First-principles data

rhombohedral MnRu4 (R-3m, #166)
functional: DFT-PBEsol
formation enthalpy: 0.12 eV per atom

orthorhombic LaZrNO2 (Pmma, #51)
functional: SevenNet-0 (machine-learned potential)
formation enthalpy: -2.62 eV per atom

Cd4HfSnO8 (P2/m)
functional: DFT-PBE
formation enthalpy: -1.70 eV per atom

hexagonal ScCo4Si (P-6m2, #187)
functional: MACE-MPA-0 (machine-learned potential)
formation enthalpy: -0.35 eV per atom

Cd5Pb3Te8 (Cm)
functional: PBE+D3
formation enthalpy: -0.33 eV per atom

rhombohedral CuAlO2 (R-3m, #166)
functional: r2SCAN+D4
formation enthalpy: -2.05 eV per atom

rhombohedral YGaN2 (R-3m, #166)
functional: MACE-MPA-0 (machine-learned potential)
formation enthalpy: -0.79 eV per atom

SnGe2S3 (P3m1)
functional: DFT (LDA)
formation enthalpy: -0.38 eV per atom